DFT results

We ran HSE06-D3(BJ)//r2SCAN+rVV10 on the reaction Mo(PhEt)(PhEt·H)* + H2 → MoH(PhEt)* + PhEt·H2 on methylated amorphous SiO2 (a model of SiOCH), with 2.8 Si-CH3 and 1.4 OH per nm², carrying the product of O-H* + Mo(PhEt)2 → O-Mo(PhEt)(PhEt·H)* (1.45 nm² cell) (remark: not checked against measurements; one patch of a glass that a learned potential made; the precursor's own reaction is doubtful; the slab may have a lower form) and found that its reaction energy (from the separated reactants to the adsorbed products) is 0.53 eV, its reaction energy (from the separated reactants to the separated products) is 0.99 eV and its desorption energy of the gaseous product is 0.46 eV. We ran transition-state theory on rev-vdW-DF2//r2SCAN+rVV10 on the reaction N-H* + RuO4 → N-RuO3(OH)* (with one of the surface's N pulled off it and onto the Ru in the product's settled form) on monoclinic HfO2(001) (aminated, bridging NH2: 3.8 nm⁻², bridging OH: 3.8 nm⁻²) (1.06 nm² cell, gas at 10 Pa) (remark: this method missed its lab check on sticking probabilities; includes a rearrangement of the surface; the product can fall back, so it assumes a further step that takes 1 s; the slab has a lower form) and found that its log10 of the net rate per site in s⁻¹, ignoring competing reactions (150 °C) is -9.0, its log10 of the net rate per site in s⁻¹, ignoring competing reactions (250 °C) is -7.2, its log10 of the net rate per site in s⁻¹, ignoring competing reactions (350 °C) is -7.2 and its log10 of the net rate per site in s⁻¹, ignoring competing reactions (450 °C) is -7.8.